- rutile TiO2, (110) film strained 50% of the way to the lattice of IrO2, space group Cmm2, the ideal rutile cell's axes a ≤ b: LDA (remark: not checked against measurements; undoped rutile TiO2 comes out much too soft) mean polar displacement of Ti along a 0.000 Å, mean polar displacement of Ti along b 0.000 Å, mean polar displacement of Ti along c 0.101 Å
- perovskite-phase SrTiO3 with 1 gallium and 1 niobium co-substituted for titanium in every 8 formula units, stress-free P1 cell, most stable ordering found, pseudocubic frame with a ≤ b ≤ c: r²SCAN+rVV10 (remark: not checked against measurements; omits the quantum motion that keeps real SrTiO3 non-polar; includes local shifts around the defects) mean polar displacement of Ti along a 0.034 Å, mean polar displacement of Ti along b 0.032 Å, mean polar displacement of Ti along c 0.013 Å
- rutile TiO2 with 1 Ge for Ti in 8 formula units, (110) film at +2% biaxial strain, space group Cm, the ideal rutile cell's axes a ≤ b: PBEsol (remark: not checked against measurements; functionals disagree on whether it's polar; for one orientation of the dopants; undoped rutile TiO2 comes out much too soft; includes local shifts around the defects) mean polar displacement of Ti along a 0.021 Å, mean polar displacement of Ti along b 0.021 Å, mean polar displacement of Ti along c 0.043 Å
- (La, Al) co-substituted perovskite SrTiO3 (1 La on Sr sites and 1 Al on Ti sites per 4 formula units), lowest arrangement found, (001) film clamped to the lattice of SrVO3, space group P2, pseudocubic axes a ≤ b: LDA (remark: not checked against measurements; for one orientation of the dopants; omits the quantum motion that keeps real SrTiO3 non-polar; includes local shifts around the defects) mean polar displacement of Ti along a 0.000 Å, mean polar displacement of Ti along b 0.000 Å, mean polar displacement of Ti along c 0.005 Å, ionic polarization from formal charges 0.5 μC/cm²
- defective SrTiO3 in the perovskite structure with 1 O vacancy and 1 Ti-site Sr per 8 f.u., stress-free P1 cell, most stable ordering found, pseudocubic frame with a ≤ b ≤ c: LDA (remark: not checked against measurements; omits the quantum motion that keeps real SrTiO3 non-polar; includes local shifts around the defects) mean polar displacement of Ti along a 0.125 Å, mean polar displacement of Ti along b 0.076 Å, mean polar displacement of Ti along c 0.069 Å
- rutile cell of 8 TiO2 formula units with 2 Ti replaced with Ga and 1 O atom removed, most energetically favorable configuration examined, (110) film with 0% biaxial misfit strain, symmetry Cm, ideal rutile parent-cell axes a ≤ b: r²SCAN+rVV10 (remark: not checked against measurements; functionals disagree on whether it's polar; for one orientation of the dopants; undoped rutile TiO2 comes out much too soft; includes local shifts around the defects) mean polar displacement of Ti along a 0.059 Å, mean polar displacement of Ti along b 0.059 Å, mean polar displacement of Ti along c 0.068 Å
- perovskite (SrTiO3)_4 containing 1 substitutional Zr at Ti positions, (001) epitaxial film at a biaxial misfit strain of +2%, P1 phase, pseudocubic axes chosen so that a ≤ b: LDA (remark: not checked against measurements; for one orientation of the dopants; omits the quantum motion that keeps real SrTiO3 non-polar; includes local shifts around the defects) mean polar displacement of Ti along a 0.110 Å, mean polar displacement of Ti along b 0.110 Å, mean polar displacement of Ti along c 0.038 Å
- rutile-structured TiO2 with P-for-Ti and N-for-O substitutions (1 and 1, respectively, per 8-f.u. supercell), space group P1, lowest-energy configuration sampled, fully relaxed at zero pressure, a ≤ b in the parent rutile frame: r²SCAN+rVV10 (remark: not checked against measurements; undoped rutile TiO2 comes out much too soft; includes local shifts around the defects) mean polar displacement of Ti along a 0.008 Å, mean polar displacement of Ti along b 0.022 Å, mean polar displacement of Ti along c 0.018 Å
- rutile-structured TiO2 with Al-for-Ti and F-for-O substitutions (1 and 1, respectively, per 8-f.u. supercell), most energetically favorable configuration examined, (110) film with 0% biaxial misfit strain, symmetry Cm, ideal rutile parent-cell axes a ≤ b: PBEsol (remark: not checked against measurements; undoped rutile TiO2 comes out much too soft; includes local shifts around the defects) mean polar displacement of Ti along a 0.015 Å, mean polar displacement of Ti along b 0.015 Å, mean polar displacement of Ti along c 0.057 Å
- In/Sb co-substituted rutile TiO2 (2 In and 2 Sb per 8 f.u., each replacing one Ti), lowest-energy arrangement identified, zero stress, space group Cm (No. 8), axes of the ideal rutile cell with a ≤ b: PBEsol (remark: not checked against measurements; functionals disagree on whether it's polar; undoped rutile TiO2 comes out much too soft; includes local shifts around the defects) mean polar displacement of Ti along a 0.001 Å, mean polar displacement of Ti along b 0.001 Å, mean polar displacement of Ti along c 0.090 Å
- Al/Sb co-substituted anatase TiO2 with 1 Al and 1 Sb on the Ti sublattice per 16 f.u., energetically preferred among the configurations studied, free of stress, space group No. 25 (Pmm2), a ≤ b (ideal anatase host axes): r²SCAN+rVV10 (remark: not checked against measurements; includes local shifts around the defects) mean polar displacement of Ti along a 0.000 Å, mean polar displacement of Ti along b 0.000 Å, mean polar displacement of Ti along c 0.006 Å, ionic polarization from formal charges 0.6 μC/cm²
- 12-formula-unit anatase TiO2 cell containing 2 Gd_Ti and 1 oxygen vacancy (V_O), most stable of the configurations tested, unstressed, P1 space group, axes in the ideal anatase setting with a ≤ b: LDA (remark: not checked against measurements; the anatase cell is partly reconstructed; an anion lies between two sites, so this means little; includes local shifts around the defects) mean polar displacement of Ti along a 0.044 Å, mean polar displacement of Ti along b 0.059 Å, mean polar displacement of Ti along c 0.105 Å, ionic polarization from formal charges 23.0 μC/cm²
- perovskite-type SrTiO3, (110) film clamped to the lattice of CaRuO3, space group Imm2, pseudocubic axes a ≤ b: r²SCAN+rVV10 (remark: not checked against measurements; functionals disagree on whether it's polar; omits the quantum motion that keeps real SrTiO3 non-polar) mean polar displacement of Ti along a 0.016 Å, mean polar displacement of Ti along b 0.015 Å, mean polar displacement of Ti along c 0.000 Å
- rutile-structured TiO2 with Er-for-Ti and F-for-O substitutions (1 and 1, respectively, per 8-f.u. supercell), lowest-energy arrangement identified, zero stress, space group Cm (No. 8), axes of the ideal rutile cell with a ≤ b: PBEsol (remark: not checked against measurements; undoped rutile TiO2 comes out much too soft; includes local shifts around the defects) mean polar displacement of Ti along a 0.007 Å, mean polar displacement of Ti along b 0.007 Å, mean polar displacement of Ti along c 0.007 Å, ionic polarization from formal charges 1.8 μC/cm²
- rutile TiO2 with 2 Y for Ti and 1 O vacancy in 8 formula units, lowest arrangement found, (110) film at +2% biaxial strain, space group Imm2, the ideal rutile cell's axes a ≤ b: LDA (remark: not checked against measurements; for one orientation of the dopants; undoped rutile TiO2 comes out much too soft; includes local shifts around the defects) mean polar displacement of Ti along a 0.067 Å, mean polar displacement of Ti along b 0.067 Å, mean polar displacement of Ti along c 0.000 Å, ionic polarization from formal charges 8.8 μC/cm²
- rutile TiO2 with 2 Sc for Ti and 1 O vacancy in 8 formula units, lowest arrangement found, (110) film clamped to the lattice of IrO2, space group Imm2, the ideal rutile cell's axes a ≤ b: LDA (remark: not checked against measurements; for one orientation of the dopants; undoped rutile TiO2 comes out much too soft; includes local shifts around the defects) mean polar displacement of Ti along a 0.061 Å, mean polar displacement of Ti along b 0.061 Å, mean polar displacement of Ti along c 0.000 Å, ionic polarization from formal charges 10.1 μC/cm²
- perovskite SrTiO3 with 4 La for Sr and 4 Al for Ti in 8 formula units, one quasi-random cell, stress-free, space group Cc, pseudocubic axes a ≤ b ≤ c: r²SCAN+rVV10 (remark: not checked against measurements; omits the quantum motion that keeps real SrTiO3 non-polar; includes local shifts around the defects) mean polar displacement of Ti along a 0.008 Å, mean polar displacement of Ti along b 0.017 Å, mean polar displacement of Ti along c 0.017 Å, ionic polarization from formal charges 1.2 μC/cm²
- perovskite BaTiO3, (110) film at -2% biaxial strain, space group Amm2, pseudocubic axes a ≤ b: LDA (remark: not checked against measurements) mean polar displacement of Ti along a 0.081 Å, mean polar displacement of Ti along b 0.081 Å, mean polar displacement of Ti along c 0.000 Å
- rutile cell of 16 TiO2 formula units with 4 O replaced with F and 1 Ti atom removed, space group P1, lowest-energy configuration sampled, fully relaxed at zero pressure, a ≤ b in the parent rutile frame: PBEsol (remark: not checked against measurements; undoped rutile TiO2 comes out much too soft; includes local shifts around the defects) mean polar displacement of Ti along a 0.014 Å, mean polar displacement of Ti along b 0.029 Å, mean polar displacement of Ti along c 0.028 Å
- anatase TiO2 with 2 Y for Ti and 1 W for Ti in 8 formula units, lowest arrangement found, stress-free, space group P1, the ideal anatase cell's axes a ≤ b: LDA (remark: not checked against measurements; the anatase cell is partly reconstructed; includes local shifts around the defects) mean polar displacement of Ti along a 0.001 Å, mean polar displacement of Ti along b 0.143 Å, mean polar displacement of Ti along c 0.012 Å
- Ca/Ta co-substituted rutile TiO2 (1 Ca and 2 Ta per 8 f.u., each replacing one Ti), lowest-energy arrangement identified, zero stress, space group Cm (No. 8), axes of the ideal rutile cell with a ≤ b: r²SCAN+rVV10 (remark: not checked against measurements; undoped rutile TiO2 comes out much too soft; includes local shifts around the defects) mean polar displacement of Ti along a 0.072 Å, mean polar displacement of Ti along b 0.072 Å, mean polar displacement of Ti along c 0.046 Å
- Ruddlesden-Popper Sr3Ti2O7 with 1 Al for Ti and 1 Nb for Ti in 2 formula units, lowest arrangement found, stress-free, space group Amm2, the ideal Ruddlesden-Popper cell's axes a ≤ b: r²SCAN+rVV10 (remark: not checked against measurements; includes local shifts around the defects) mean polar displacement of Ti along a 0.000 Å, mean polar displacement of Ti along b 0.000 Å, mean polar displacement of Ti along c 0.040 Å, ionic polarization from formal charges 1.0 μC/cm²
- In/Ta co-substituted rutile TiO2 (1 In and 1 Ta per 8 f.u., each replacing one Ti), lowest-energy arrangement identified, zero stress, space group Cm (No. 8), axes of the ideal rutile cell with a ≤ b: LDA (remark: not checked against measurements; functionals give different space groups; undoped rutile TiO2 comes out much too soft; includes local shifts around the defects) mean polar displacement of Ti along a 0.019 Å, mean polar displacement of Ti along b 0.019 Å, mean polar displacement of Ti along c 0.019 Å
- rutile TiO2 with 1 Mg for Ti and 2 Ta for Ti in 8 formula units, lowest arrangement found, stress-free, space group Imm2, the ideal rutile cell's axes a ≤ b: LDA (remark: not checked against measurements; functionals disagree on how polar it is; undoped rutile TiO2 comes out much too soft; includes local shifts around the defects) mean polar displacement of Ti along a 0.013 Å, mean polar displacement of Ti along b 0.013 Å, mean polar displacement of Ti along c 0.000 Å
- perovskite (SrTiO3)_8 containing 6 substitutional Sn at Ti positions, one special quasirandom structure, stress-free, space group P21, pseudo-cubic axes ordered a ≤ b ≤ c: LDA (remark: not checked against measurements; omits the quantum motion that keeps real SrTiO3 non-polar; includes local shifts around the defects) mean polar displacement of Ti along a 0.000 Å, mean polar displacement of Ti along b 0.094 Å, mean polar displacement of Ti along c 0.000 Å, ionic polarization from formal charges 4.0 μC/cm²
- Be/Ta co-substituted anatase TiO2 with 1 Be and 2 Ta on the Ti sublattice per 8 f.u., most stable of the configurations tested, unstressed, P1 space group, axes in the ideal anatase setting with a ≤ b: LDA (remark: not checked against measurements; includes local shifts around the defects) mean polar displacement of Ti along a 0.006 Å, mean polar displacement of Ti along b 0.016 Å, mean polar displacement of Ti along c 0.013 Å
- a (100) superlattice of rutile TiO2 and HfO2, 1 and 1 cation planes in turn, stress-free, space group Cmm2, the ideal rutile cell's axes: r²SCAN+rVV10 (remark: not checked against measurements; undoped rutile TiO2 comes out much too soft) mean polar displacement of Ti along a 0.000 Å, mean polar displacement of Ti along b 0.000 Å, mean polar displacement of Ti along c 0.209 Å
- rutile-structured TiO2 with Sc-for-Ti and F-for-O substitutions (1 and 1, respectively, per 16-f.u. supercell), lowest-energy arrangement identified, zero stress, space group Cm (No. 8), axes of the ideal rutile cell with a ≤ b: r²SCAN+rVV10 (remark: not checked against measurements; functionals disagree on how polar it is; undoped rutile TiO2 comes out much too soft; includes local shifts around the defects) mean polar displacement of Ti along a 0.006 Å, mean polar displacement of Ti along b 0.006 Å, mean polar displacement of Ti along c 0.015 Å
- rutile (100) TiO2/ZrO2 SL, 3/1 cation-layer stacking, stress-free, P2 symmetry, ideal rutile axes: r²SCAN+rVV10 (remark: not checked against measurements; undoped rutile TiO2 comes out much too soft) mean polar displacement of Ti along a 0.000 Å, mean polar displacement of Ti along b 0.000 Å, mean polar displacement of Ti along c 0.127 Å
- perovskite SrTiO3 with 2 Ta for Ti and 1 Sr vacancy in 4 formula units, lowest arrangement found, stress-free, space group C2, pseudocubic axes a ≤ b ≤ c: r²SCAN+rVV10 (remark: not checked against measurements; its symmetry isn't settled; omits the quantum motion that keeps real SrTiO3 non-polar; includes local shifts around the defects) mean polar displacement of Ti along a 0.000 Å, mean polar displacement of Ti along b 0.027 Å, mean polar displacement of Ti along c 0.000 Å
- rutile cell of 8 TiO2 formula units with 2 Ti replaced with Al and 1 O atom removed, most energetically favorable configuration examined, (001) film with +2% biaxial misfit strain, symmetry Cm, ideal rutile parent-cell axes a ≤ b: PBEsol (remark: not checked against measurements; undoped rutile TiO2 comes out much too soft; includes local shifts around the defects) mean polar displacement of Ti along a 0.056 Å, mean polar displacement of Ti along b 0.056 Å, mean polar displacement of Ti along c 0.043 Å
- rutile cell of 16 TiO2 formula units with 2 Ti replaced with Er and 1 O atom removed, space group P1, lowest-energy configuration sampled, fully relaxed at zero pressure, a ≤ b in the parent rutile frame: PBEsol (remark: not checked against measurements; the rutile cell can't hold a distortion that may lower it; undoped rutile TiO2 comes out much too soft; includes local shifts around the defects) mean polar displacement of Ti along a 0.053 Å, mean polar displacement of Ti along b 0.047 Å, mean polar displacement of Ti along c 0.029 Å